DFT results

Task: estimate the HSE06 ΔSCF on r²SCAN geometries result for a Ga atom (neighbours O at 1.81, 1.88 and 1.93 Å; H at 1.53 Å; nearest metal Zn at 2.77 Å; 1.53 Å from the defect) at an O vacancy holding two H (charge 0; as two H on metals; the missing O was bonded to 2 In and 1 Zn; nearest metals In at 2.0 Å, In at 2.1 Å, Zn at 2.2 Å, Ga at 2.9 Å and Zn at 3.3 Å) in amorphous phase of InGaZnO₄ (3 K/ps quench) (remark: not checked against measurements; a learned potential made the glass).
Answer: Ga 2p BE shift vs. mean Ga BE of the defect-free film -0.04 eV